DFT results

Q: What does SevenNet-0 (machine-learned potential) give for SrNi2F6 in No. 162?
A: The lowest optical-branch frequency at the BZ center (negative for an imaginary mode) is 103.9 cm^-1.

Q: What does optB86b-vdW give for a gold dopant on a palladium site (Au_Pd) (4-fold site) in La2Pd3AgP4 in No. 21 (1-in-9 replacement)?
A: The DOS near EF (about ±0.4 eV) is 0.342 states/eV per atom.

Q: What does DFT-LDA give for a neutral missing tin atom (v_Sn) in MgSc2SnN4 in No. 25 (vs. pure elements, 32 atoms/cell) (remark: doubtful: it includes the strain energy of another functional's geometry)?
A: The energy of formation is 6.88 eV.

Q: What does r²SCAN give for Sr2IrPt3Ge4 in P-4m2?
A: The DOS near EF (about ±0.4 eV) is 0.422 states/eV per atom.

Task: estimate the r²SCAN+D3(BJ) result for Ti5Al in No. 65.
Answer: DOS near EF (about ±0.4 eV) 1.149 states/eV per atom

Task: estimate the r²SCAN+SOC result for a neutral tellurium antisite on the selenium site (Te_Se) in ordered CdSe0.4Te0.6 in No. 44 (vs. pure elements, 30 atoms/cell) (remark: doubtful: it includes the strain energy of another functional's geometry).
Answer: energy of formation 0.39 eV

Q: What does r²SCAN+D3(BJ)-ATM give for an arsenic dopant on a selenium site (As_Se) in CuIn2S2Se2 in No. 5 (1-in-10 replacement)?
A: The DOS near EF (about ±0.4 eV) is 0.521 states/eV per atom.

Task: estimate the HISS+SOC result for a (010) slab of Ga2AlAs3 in No. 9 (10.4 Å thick film).
Answer: E_vac − E_VBM 5.70 eV